Simulation summary

Task: estimate the r2SCAN meta-GGA result for the point defect Al_Zn in CsRb3Zn2Sn2 (space group Pm) (1 in 8).
Answer: substitution energy E_sub 0.49 eV

Task: estimate the GGA-PBEsol result for B substituting for C in HgZnC4N4Se4 (space group I-4) (1 in 8).
Answer: substitution energy E_sub 0.77 eV

Task: estimate the rVV10 result for the point defect In_Sn (site 1 of 2) in MoReSn2S8 (space group P1) (1 in 6).
Answer: substitution energy E_sub 0.12 eV

Task: estimate the PET-OMat-S (machine-learned potential) result for the point defect B_C in Hf4GeC2P (space group P-6m2) (1 in 8).
Answer: substitution energy E_sub 0.91 eV